[DFT-r2SCAN] Mg-substituted wurtzite ZnO (33.3% cation-site substitution), (0001) film, ε_xx = ε_yy = 0%, single SQS cell (Zn₃₂Mg₁₆O₄₈), single ferroelectric domain (remark: not checked against measurements): piezoelectric constant e33 = 1.39 C/m², piezoelectric constant e31 = -0.63 C/m², piezoelectric constant e15 = -0.46 C/m², piezoelectric constant e31,f of a clamped film = -1.38 C/m²